Calculated properties

Within HSE06 on r²SCAN+rVV10 geometries, Hf$_{0.5}$Zr$_{0.5}$O$_{2}$ + 9.38 at.% Mn (cation basis), orthorhombic Pbca, antipolar, with 4.69% of O sites empty to balance the dopant charge (stress-free, one quasi-random Zr15Hf14Mn3O61 cell) (remark: not checked against measurements) is found to have a total energy relative to the ferroelectric orthorhombic phase (Pca21) of -10.1 meV per formula unit.

Within r²SCAN on HSE06 geometries, interstitial H next to interstitial H in HfZrO4 (Pc) (polar orthorhombic phase, Hf and Zr in alternate (001) planes, charge -1, spin 1/2, about C1 symmetry, nucleus: Zr with 7 O at 2.06 to 2.33 Å and 1 H at 2.22 Å, 3.71 Å from the atom with the most spin) (remark: this charge is never the stable one) is found to have an atomic spin population (Voronoi partitioning) of 0.151 electrons.

a t-ZrO$_{2}$ (112) slab in vacuum (P42/nmc, 8 cation layers) (indexed on a 3.6 × 3.6 × 5.2 Å cell, 2×1 cell, bare) was studied in r²SCAN+rVV10 (remark: not checked against measurements; it may have no barrier to the lower form; only metastable; the k-mesh can miss a band edge), where its electron affinity measured from the bulk E$_{C}$ to the mean of the two surface vacuum levels equals 2.50 eV.

The reaction [C4H9O3P]H* + Ru(EtCp)2 → [C4H9O3P]Ru(EtCp)* + EtCpH (Ru(EtCp)2 = bis(ethylcyclopentadienyl)ruthenium) at a full inhibitor layer of butylphosphonic acid (bound by BuPO3H2 + H* → PC4H10O3* + H2; 5.1 per nm²), less one molecule per cell, on dimerized Si(100)-(2×1) surface saturated with one H atom per dimer atom (1.18 nm² cell) was studied in r²SCAN+rVV10, where its H–C distance of the forming or breaking bond in the activated complex equals 1.52 Å, its Ru–O distance of the forming or breaking bond in the activated complex equals 2.19 Å, its O–H distance of the forming or breaking bond in the activated complex equals 1.41 Å, its shortest reacting Ru–C bond distance in the transition-state structure, of 5 equals 2.28 Å and its longest reacting Ru–C distance at the TS (of 5) equals 3.62 Å.

cyclohexene adsorbed on hydroxylated α-Al2O3(0001), with 15.3 bridging OH per nm² (coverage 0.73 per nm², intact) was studied in RPBE-D3//r²SCAN+rVV10 (remark: not checked against measurements), where its adsorbate binding energy E$_{b}$ (more negative = stronger binding) equals -0.63 eV.

Within DFT-PBEsol, perovskite CaTiO3 with 2 Sc for Ti and 1 O vacancy in 8 formula units (lowest arrangement found, stress-free, space group P1, pseudocubic axes a ≤ b ≤ c) (remark: not checked against measurements) is found to have a lattice constant a of 3.825 Å, a unit cell parameter b of 3.828 Å, a cell parameter along the c axis of 3.903 Å, a V/Z of 57.14 Å^3, a mean metal–anion–metal bridging angle between octahedra of 151.1 deg and a maximum absolute deviation of the lattice angles α, β, γ from 90° of 0.4 deg.

Ni_6 cluster on the clean MgO(100) surface (lowest form found, unreacted with the surface) was studied in r²SCAN+rVV10 (remark: this method missed its lab check), where its −E$_{form}$ per atom of the adsorbed cluster, relative to isolated adatoms (positive = stable) equals 1.52 eV, its single-atom removal energy, referenced to an isolated adatom on the surface equals 1.96 eV, its formation energy per atom with respect to bulk metal equals 1.79 eV, its binding energy per atom relative to free atoms (positive = bound) equals 3.06 eV, its energy required to break up into separate 4- and 2-atom clusters on the surface equals 2.60 eV and its energy required to break up into separate 3- and 3-atom clusters on the surface equals 2.82 eV.

Within r²SCAN+rVV10, the band of the bend of OH bonded to Si (mixed with the antisymmetric Si-O stretch of O bonded to two Si; the 2nd highest in wavenumber of 3 such; one mode per cell) at the reacting site before the step O-H* + O-SiMe2(NMe2)* → (O)2SiMe2* + HNMe2 (earlier: SiMe2(NMe2)2 binds at O-H and loses NMe2 as HNMe2) on amorphous SiO2 with 4.1 OH per nm² (1.5 nm² cell) (remark: not checked against measurements; one small patch, and a learned potential made the glass) is found to have an absolute IR intensity A per cell (E-field perpendicular to the surface) of 140 km/mol.

Zn$_{0.67}$Mg$_{0.33}$O (wurtzite), Zr content 2.08% of cation sites, compensating cation vacancies 2.08% of cation sites (stress-free, one quasi-random Zn30Mg16ZrO48 cell, single domain) was studied in hybrid DFT (HSE06) (remark: the same calculation in r2SCAN+rVV10 missed its lab check), where its piezoelectric coefficient d$_{33}$ equals 20.0 pm/V, its piezoelectric coefficient d$_{31}$ equals -7.8 pm/V, its piezoelectric coefficient d$_{15}$ equals -7.8 pm/V and its piezoelectric strain coefficient d33,f of a laterally clamped film, along c equals 10.33 pm/V.

Within hybrid DFT (HSE06), Fe on Ga's site next to a vacancy of N in wurtzite GaN (P63mc) (charge +1, spin 5/2, about Cs symmetry) is found to have a total iron spin population of 4.08 electrons, a total gallium spin population of 0.23 electrons and a total nitrogen spin population of 0.69 electrons.

Within hybrid DFT (HSE06), near-interface regular Al–O bond, a-Al$_{2}$O$_{3}$ on a-In$_{3}$GaZn$_{2}$O$_{8}$ (2.8 Å into the amorphous Al2O3 from interface 2, total charge 0, reaction: among the atoms of Al-O + HF, a step that breaks O-Al, Al-O, Al-O and O-H and forms Al-O, Al-O and O-H) (remark: one path at one site in one model; not checked against measurements) is found to have an energy of the initial state with respect to the neutral site plus free HF of 0.11 eV and a final-state energy relative to the isolated neutral site and gas-phase HF of -0.36 eV.

Within LAK ΔSCF on r²SCAN geometries, an O atom (of a hydroxyl; neighbours Ga at 1.88 Å (which has 4 O), Zn at 2.06 Å (5 O); H at 0.992 Å; 0.99 Å from the defect) at interstitial H (charge +1; as a hydroxyl; nearest metals Zn at 2.3 Å, Ga at 2.4 Å, Zn at 2.8 Å, In at 3.0 Å and Ga at 3.1 Å) in am-InGaZnO$_{4}$ (remark: a learned potential made the glass; the structure isn't a minimum in HSE06; includes a lasting rearrangement of the glass; without the cell's charged background, about 0.2 eV higher per unit of positive charge) is found to have an O 1s chemical shift in binding energy, referenced to the average of all O sites in the defect-free film of 1.78 eV.

Ga impurity in Al$_{3}$Sc (Pm$\bar{3}$m) (rich limits set by the pure elements or spontaneous vacancies, ignoring other compounds) was studied in PBEsol on r²SCAN geometries (remark: the same calculation in r2SCAN missed its lab check), where its Al-rich equilibrium activation enthalpy of diffusion via V_Al, with its most stable site as the zero of energy equals 2.55 eV and its equilibrium activation energy for diffusion by the Al vacancy mechanism, relative to its most stable site (Sc-rich limit) equals 1.92 eV.

Within DFT (r2SCAN), W impurity in IrO$_{2}$ (P4$_{2}$/mnm) (rich limits set by the pure elements or spontaneous vacancies, ignoring other compounds) (remark: this method missed its lab check; this route is in doubt) is found to have an Ir-rich equilibrium activation enthalpy of diffusion via V_Ir, with its most stable site as the zero of energy of 7.53 eV and an equilibrium activation energy for diffusion by the Ir vacancy mechanism, relative to its most stable site (O-rich limit) of 4.68 eV.

Within r²SCAN+rVV10, a top Ga atom (originally bonded to 3 F and 2 O) carrying 1 N2H4 on (010) surface of fluorinated β-Ga$_{2}$O$_{3}$, 11.6 F atoms/nm² (1.37 nm² cell) (remark: the surface is metastable, as it has a lower form) is found to have a Bader partial charge on the gallium atom of 2.01 e, a total ligand charge by Bader partitioning of 0.26 e, a displacement of the Ga atom away from the surface of 0.13 Å, a shortest surface bond of the Ga atom of 1.87 Å and a number of bonds still linking the Ga atom to the surface of 4.

wurtzite Al0.67Sc0.33N with As on 4.17% of the anion sites (stress-free, one quasi-random Al32Sc16N46As2 cell) was studied in DFT-PBEsol, where its ε$_{⊥}$^S (static, E ⊥ c) equals 10.67 and its clamped static relative permittivity along the c axis equals 13.77.

the gas-phase reaction AlMe2Cl(C2H4) → AlMe2Cl + C2H4 was studied in r²SCAN-D4//PBE0-D3(BJ) (remark: this method missed its lab check; a ligand is only loosely held), where its bond dissociation enthalpy, ΔH_298 equals 40.2 kJ/mol.

Within r²SCAN+rVV10, the band of the antisymmetric C-H stretch of CH3 bonded to N (mixed with the C-H stretch of CH3 bonded to N; the lower in wavenumber of 2 such; 5 modes per cell) at the reacting site after the step N-H* + Hf(NMe2)4 → N-Hf(NMe2)3* + HNMe2 on AlN(10$\bar{1}$0) surface with each top-layer Al capped by one NH$_{2}$ and each top-layer N by one H (0.9 nm² cell) (remark: noisy force constants; the product may have lower forms) is found to have a harmonic band position averaged over modes with intensities as weights of 2929 cm^-1, an anharmonic vibrational frequency in the Morse approximation of 2797 cm^-1 and a harmonic wavenumber ν̃ of the deuterated analogue (D instead of H) of 2166 cm^-1.

the reaction W(CO)6(g) + 4 SiH3Cl(g) → WSi2(s) + 2 SiCl2(g) + 6 CO(g) + 6 H2(g) was studied in ωB97M-V with measured sublimation enthalpies and rev-vdW-DF2's formation energy of the solid (remark: this method missed its lab check), where its Δ$_{r}$H(298 K) equals 3.75 eV.

oxygen vacancy near the a-HfO$_{2}$/a-Al$_{2}$O$_{3}$ interface (1.9 Å into the amorphous HfO2 from interface 1, total charge 0, reaction: the O vacancy + H2 → 2 H on its cations) was studied in HISS + transition-state theory with a kT/h prefactor (remark: one path at one site in one model; not checked against measurements), where its log10 k_−1 (k_−1 in s⁻¹, reverse step, ZPE-corrected) at 125 °C equals -5.7 and its log10 k_−1 (k_−1 in s⁻¹, reverse step, ZPE-corrected) at 400 °C equals 2.2.

the gas-phase reaction InI3 + H2O → InI2(OH) + HI was studied in transition-state theory on r²SCAN-D4//ωB97M-V (remark: not checked against measurements; the saddle lies below the separated products; the barrier from the reactants' complex may be much higher), where its log10 of the pseudo-first-order rate coefficient (s⁻¹) at 200 °C under 100 Pa of the co-reactant equals -4.6, its log10 of the pseudo-first-order rate coefficient (s⁻¹) at 300 °C under 100 Pa of the co-reactant equals -3.1 and its log10 of the pseudo-first-order rate coefficient (s⁻¹) at 400 °C under 100 Pa of the co-reactant equals -2.1.

Within r²SCAN+rVV10, the reaction butanal → C4H7O* + H* (by C-H scission) on bare C54-phase TiSi$_{2}$(001) (1.57 nm² cell) (remark: not checked against measurements; other bonds change too; the slab has a lower form) is found to have a reaction energy from the separated reactants to the adsorbed products, with the surface annealed of -2.13 eV.

The reaction Mo(CO)6 → Mo(CO)5* + CO* (dissociative adsorption) on bare Cu(111) (0.88 nm² cell) was studied in r²SCAN+rVV10, where its ZPE(adsorbed state before reaction) − ZPE(separated reactants) equals -0.06 eV and its ZPE correction to the reaction energy, separated reactants → product equals -0.04 eV.

Within PBEsol + Kubo-Greenwood, structurally amorphous Mo$_{3}$Si (melt-quenched, atoms at rest) (remark: the same calculation in r2SCAN missed its lab check on glasses; not fully relaxed; a learned potential made the glass) is found to have a resistivity at 0 K of 133 μΩ·cm.